First-principles data

Within HSE06@PBE, CaCdPI in Pmm2 (at 1 GPa) is found to have a computed electronic band gap of 1.96 eV.

TiTaCo6 in P4/mmm (+3.6% uniaxial strain along [100]) was studied in EAM (force field), where its V/N equals 12.6 Å³ per atom.

tetrataenite (NiFe) (+0.5% axial strain in the [100] direction) was studied in TPSS, where its computed electronic band gap equals 0.00 eV.

Sr2ZnWO6 in Fm-3m was studied in PBEsol, where its computed lowest direct band-gap energy E_dir equals 3.088 eV.